Simulation summary

Formula, Space group, Method, net spin moment [μB per atom]
aluminum hydride, Fd-3m, r2SCAN, 0.00